Simulation summary

[DFT (PBEsol)] AsCd₃P in P6̄m2: unit-cell edge length a = 4.306 Å, unit-cell parameter c = 7.821 Å, D_calc = 5.860 g cm⁻³, average nearest-neighbor distance ⟨d_NN⟩ = 2.579 Å
[DFT (PBE)] AgScSe₂ in I4₁/amd, uniaxial [110] strain of -2%: theoretical direct gap E_g,dir = 1.061 eV
[SevenNet-0 (machine-learned potential)] AsCs₂CuI₆ in Fm3̄m: formation energy = -0.8 eV/atom
[rev-vdW-DF2] ReSe₄Sn in P3m1, at p = 2 GPa: theoretical energy band gap = 0.0 eV
[SCAN] B2 ClLi: formation energy = -1.8 eV/atom; vs expt.: ClLi (Fm-3m): formation enthalpy -408.7 kJ/mol (298.15 K)
[SevenNet-0 (machine-learned potential)] Ba₄CdSn₂Zn in R3̄m (remark: without LO-TO splitting): top zone-centre optical mode = 62 cm^-1
[r2SCAN+D4] cubic AlLaO₃ in Pm3̄m, (001) in-plane biaxial strain of -0.8%: energy relative to the unstrained structure = 1.997 meV/atom, average in-plane normal stress (+ tensile, − compressive) = -3.461 GPa
[GLLB-SC] alpha-ClCs, (111) in-plane biaxial strain of +0.5%: theoretical direct gap E_g,dir = 9.354 eV; vs expt.: unstrained ClCs (Pm-3m): band gap 8.2 eV